Relaxed structures from a DFT study of the Ti-terminated C49 TiSi2(010) / 8 Cl atoms per nm² / Si2-terminated C49 TiSi2(010) junction

They can include metastable forms and reference structures, such as a clean host or a free molecule. Learned potentials proposed many of the starting structures, and made any amorphous part.

One of the parted halves (Cl4Si30Ti21), relaxed in r2SCAN with the first 20 atoms held:
55
Lattice="7.9037 0 0 0.0681 7.9544 0 0 0 39" pbc="T T F"
Ti 6.33 0.795 6.5
Ti 3.182 2.386 6.5
Ti 0.034 3.977 6.5
Ti 4.79 5.568 6.5
Ti 1.642 7.159 6.5
Si 3.952 0 7.106
Si 0.804 1.591 7.106
Si 5.56 3.182 7.106
Si 2.412 4.773 7.106
Si 7.168 6.364 7.106
Si 0 0 8.683
Si 4.756 1.591 8.683
Si 1.608 3.182 8.683
Si 6.364 4.773 8.683
Si 3.216 6.364 8.683
Ti 2.378 0.795 9.289
Ti 7.134 2.386 9.289
Ti 3.986 3.977 9.289
Ti 0.838 5.568 9.289
Ti 5.594 7.159 9.289
Si 6.33 0.796 11.266
Si 0.804 1.59 11.301
Si 3.184 2.384 11.267
Si 5.559 3.182 11.294
Si 0.033 3.979 11.267
Si 2.409 4.77 11.301
Si 4.79 5.568 11.259
Si 7.171 6.365 11.301
Si 1.644 7.157 11.267
Si 4.021 7.953 11.295
Ti 4.757 1.589 13.27
Ti 1.611 3.187 13.274
Ti 6.36 4.778 13.257
Ti 3.223 6.356 13.258
Ti 0.068 7.947 13.274
Si 2.383 0.786 13.932
Si 7.131 2.393 13.932
Si 3.99 3.97 13.916
Si 0.839 5.567 13.946
Si 5.592 7.163 13.917
Si 4.792 5.566 15.475
Si 6.319 0.804 15.557
Si 3.194 2.374 15.557
Si 0.057 3.977 15.566
Si 1.622 7.156 15.565
Ti 0.805 1.589 15.858
Ti 5.562 3.239 16.003
Ti 2.474 4.78 16.009
Ti 7.11 6.353 16.009
Ti 4.02 7.893 16.005
Ti 4.792 5.565 17.91
Cl 5.552 3.323 18.387
Cl 2.549 4.816 18.388
Cl 7.035 6.319 18.387
Cl 4.034 7.808 18.386

One of the parted halves (ClSi37Ti15), relaxed in r2SCAN with the first 20 atoms held:
53
Lattice="7.9037 0 0 0.0681 7.9544 0 0 0 39" pbc="T T F"
Si 3.982 0.018 29.095
Si 6.36 0.813 29.103
Si 0.834 1.608 29.095
Si 3.212 2.404 29.103
Si 5.59 3.199 29.095
Si 0.064 3.995 29.103
Si 2.442 4.79 29.095
Si 4.82 5.586 29.103
Si 7.198 6.381 29.095
Si 1.672 7.177 29.103
Ti 2.408 0.813 31.083
Ti 7.164 2.404 31.083
Ti 4.016 3.995 31.083
Ti 0.868 5.586 31.083
Ti 5.624 7.177 31.083
Si 0.03 0.018 31.689
Si 4.786 1.608 31.689
Si 1.638 3.199 31.689
Si 6.394 4.79 31.689
Si 3.246 6.381 31.689
Cl 6.342 0.799 18.859
Si 4.788 5.549 20.625
Si 6.407 0.87 20.896
Si 2.41 0.842 22.127
Si 0.869 5.521 22.135
Si 1.675 3.191 22.179
Si 4.685 1.661 22.333
Si 3.997 4.01 22.346
Si 6.435 4.783 22.311
Si 3.16 6.43 22.301
Si 0.226 7.874 22.326
Si 7.239 2.497 22.358
Si 5.593 7.143 22.426
Ti 3.971 0.037 24.33
Ti 0.847 1.599 24.318
Ti 2.424 4.794 24.332
Ti 7.216 6.373 24.328
Ti 5.59 3.191 24.351
Si 6.367 0.806 24.913
Si 3.201 2.417 24.909
Si 0.069 3.982 24.91
Si 4.815 5.589 24.884
Si 1.676 7.176 24.905
Si 2.406 0.814 26.493
Si 7.167 2.402 26.506
Si 4.016 4 26.492
Si 0.869 5.586 26.493
Si 5.62 7.172 26.499
Ti 0.03 0.016 27.106
Ti 4.785 1.608 27.105
Ti 1.639 3.199 27.104
Ti 6.394 4.792 27.105
Ti 3.245 6.382 27.104

One of the parted halves (Cl5Si30Ti21, net moment 6 μB), relaxed in r2SCAN with the first 20 atoms held:
56
Lattice="7.9037 0 0 0.0681 7.9544 0 0 0 39" pbc="T T F"
Ti 6.33 0.795 6.5
Ti 3.182 2.386 6.5
Ti 0.034 3.977 6.5
Ti 4.79 5.568 6.5
Ti 1.642 7.159 6.5
Si 3.952 0 7.106
Si 0.804 1.591 7.106
Si 5.56 3.182 7.106
Si 2.412 4.773 7.106
Si 7.168 6.364 7.106
Si 0 0 8.683
Si 4.756 1.591 8.683
Si 1.608 3.182 8.683
Si 6.364 4.773 8.683
Si 3.216 6.364 8.683
Ti 2.378 0.795 9.289
Ti 7.134 2.386 9.289
Ti 3.986 3.977 9.289
Ti 0.838 5.568 9.289
Ti 5.594 7.159 9.289
Si 3.951 0.001 11.296
Si 6.331 0.796 11.269
Si 0.804 1.591 11.298
Si 3.18 2.386 11.269
Si 5.561 3.18 11.296
Si 0.034 3.976 11.272
Si 2.411 4.773 11.295
Si 4.79 5.568 11.259
Si 7.169 6.362 11.295
Si 1.642 7.16 11.272
Ti 0.002 0.005 13.269
Ti 4.756 1.591 13.27
Ti 1.607 3.176 13.27
Ti 6.358 4.778 13.253
Ti 3.222 6.358 13.253
Si 2.38 0.792 13.93
Si 7.132 2.389 13.929
Si 3.986 3.975 13.905
Si 0.838 5.568 13.921
Si 5.594 7.16 13.904
Si 6.32 0.806 15.525
Si 3.191 2.376 15.526
Si 0.046 3.979 15.524
Si 4.79 5.568 15.46
Si 1.63 7.157 15.524
Ti 5.534 3.237 15.991
Ti 2.467 4.793 15.986
Ti 7.113 6.343 15.985
Ti 4.046 7.899 15.991
Ti 0.804 1.591 16.106
Ti 4.789 5.567 17.893
Cl 0.803 1.591 18.313
Cl 5.511 3.32 18.359
Cl 2.541 4.851 18.355
Cl 7.038 6.284 18.354
Cl 4.068 7.815 18.358
